## amorphous InGaZnO₄ cooled from the melt at 3 K/ps, Zn atom (bonded to 4 O; 3.44 Å from the defect) at an O vacancy holding two H (charge 0; as two H on metals; the missing O was bonded to 2 In and 1 Zn; nearest metals In at 2.0 Å, In at 2.1 Å, Zn at 2.2 Å, Ga at 2.9 Å and Zn at 3.3 Å)
DFT-r2SCAN results
remark: not checked against measurements; a learned potential made the glass; with the core hole its sign may differ
ΔEB(Zn 1s, initial state) with respect to the pristine-film Zn average: 0.57 eV
defect-induced initial-state shift in the Zn 1s binding energy of the same atom: 0.05 eV